Computed values

Pd1 Si2 Ti2 (#127) by PBEsol → density of states within about 0.2 eV of the Fermi energy 0.523 states/eV per atom, G$_{Hill}$ 103.6 GPa, VRH Young's modulus 258.2 GPa, elastic tensor component C$_{11}$ 305.9 GPa, elastic tensor component C$_{12}$ 111.3 GPa, elastic tensor component C$_{13}$ 118.3 GPa
As2GeO5 (Cmc21) by r²SCAN (remark: doubtful: two programs disagree under PBEsol) → V/N 14.6 Å³/atom
Cu2 Ru1 Ta1 (#139) by PBEsol (remark: without LO-TO splitting) → ω$_{max}$(Γ) 239 1/cm
H2 Hf1 Te1 (#160) by HSE06 → calculated minimum direct band gap 1.343 eV
Ba4 Br1 I4 P1 (#12), +0.8% equibiaxial strain in (100) by PBEsol (remark: without LO-TO splitting) → ω$_{max}$(Γ) 195 1/cm
ordered CaTe$_{0.2}$Se$_{0.8}$ (#71) by TPSSh → calculated minimum direct band gap 2.606 eV
Ir1 Ti1 (#65), +1.5% equibiaxial strain in (001) by HSE06 → density of states within about 0.2 eV of the Fermi energy 0.298 states/eV per atom, mean Fermi velocity ⟨v$_{F}$⟩ 4.077 10⁵ m/s, total energy per atom referenced to zero strain 11.10 meV per atom, average in-plane stress (tensile positive) 7.930 GPa
ordered HgS$_{0.5}$Te$_{0.5}$ (#115), +1% equibiaxial strain in (001) by HSE06 → total energy per atom referenced to zero strain 0.752 meV per atom, average in-plane stress (tensile positive) 0.450 GPa
Al1 Ta1 W1 (#42) by PBEsol → bulk modulus K 202 GPa
Cl3 Cs1 Pd1 (#12) by HSE06 → calculated density 3.206 g/cm3, nearest-neighbor distance averaged over all atoms 2.544 Å, unit cell dimension a 7.895 Å, unit cell dimension b 10.16 Å, lattice parameter c 9.057 Å, angle between the a and c axes of the conventional cell 99.71 deg
Ba1 Ge1 P1 Ru2 (#107) by PET-OMat-S (machine-learned potential) → V/N 21.2 Å³/atom
Ca2MgSe3 (Immm) by MACE-MPA-0 (machine-learned potential) → V/N 24.8 Å³/atom
B1 Ca1 Rh2 Zn2 (#123) by OFR2 → V/N 15.6 Å³/atom
Hf1 S8 Si2 Ti1 (#119) by PBEsol → lowest q = 0 optical phonon frequency ν$_{opt}$ (minus sign if imaginary) -56.08 1/cm
Bi1 In2 O6 Sb1 (#146) by LDA → polycrystalline transverse sound velocity 1.877 km/s, elastic-constant Debye temperature T$_{D}$ 260.5 K
Hf1 Mn3 Ti2 V6 (#71) by PET-OMat-S (machine-learned potential) → polycrystalline transverse sound velocity 2.873 km/s, elastic-constant Debye temperature T$_{D}$ 400.1 K
Pd3 S3 Se2 Te1 (#8) by HSE06+D3(BJ) → density of states within about 0.2 eV of the Fermi energy 0.288 states/eV per atom
Sr2NiCuSb2 (P-6m2) by PBEsol → ΔH$_{f}$ -0.67 eV atom⁻¹
Ca2 Cd1 O3 (#164), constrained to the Ca$_{2}$MgO$_{3}$ lattice by DD-RSH-CAM → calculated VBM–CBM gap 5.85 eV
CuPF6 (Fm-3m) by PBEsol (remark: doubtful) → hole effective mass (harmonic mean over directions) 5.633 mₑ
ZnScSe2 (R-3m) by HISS → calculated VBM–CBM gap 0.00 eV
Cs2 Pb2 Se4 Sr1 (#12), -1% equibiaxial strain in (001) by PBEsol (remark: doubtful) → mean clamped-ion dielectric constant 6.372, directionally averaged long-wavelength refractive index 2.524
Pt1 Ru4 Ti1 (#216), constrained to the TiCo$_{4}$Pt lattice by PBEsol (remark: without LO-TO splitting) → ω$_{max}$(Γ) 532 1/cm
Al1 Si2 Sr1 Zn2 (#164) by PBEsol → ΔH$_{f}$ -0.18 eV atom⁻¹
Bi2 Cr1 Cu1 O6 (#12) by HSE06 → ΔH$_{f}$ -1.18 eV atom⁻¹
Cd1 Pt4 Sc1 (#216) by optB88-vdW (remark: doubtful: it includes the strain energy of another functional's geometry) → ΔH$_{f}$ -0.70 eV atom⁻¹
InGa3Sb4 (R3m) by HSE06 → calculated VBM–CBM gap 0.36 eV [lab value: Ga0.75In0.25Sb (alloy, F-43m): band gap 0.5 eV (polycrystal, 300 K, electrical and optical)]
Ta4CoSi (I422), +1.6% uniaxial strain along [110] by r²SCAN → average transverse strain -0.433 %
Hg1 Mg1 Se3 Zn1 (#25) by LDA → m$_{e}$* 0.05 mₑ
CsCl-type ScRu by LDA (VWN) → density of states within about 0.4 eV of the Fermi energy 0.957 states/eV per atom
Al4 As1 N1 P2 (#25), +0.5% strain applied along the [001] axis by PBEsol (remark: doubtful) → static dielectric constant 12.9
Bi1 In1 Se3 (#11) by LDA → hole effective mass (harmonic mean over directions) 0.417 mₑ